DFT results

1. TiSi2 (P6222), C40 structure, in tension along [0001], other stresses relaxed: DFT (r2SCAN) (remark: past the first instability in r2SCAN) distance between the Si-Si neighbours that the load stretches most (at 12.5% tensile strain) 2.787 Å, distance between the Si-Si neighbours that the load stretches most (at 15% tensile strain) 2.834 Å, distance between the Si-Si neighbours that the load stretches most (at 17.5% tensile strain) 2.882 Å, distance between the Si-Si neighbours that the load stretches most (at 20% tensile strain) 2.931 Å, distance between the Si-Si neighbours that the load stretches most (at 22.5% tensile strain) 2.978 Å, distance between the Si-Si neighbours that the load stretches most (at 25% tensile strain) 3.027 Å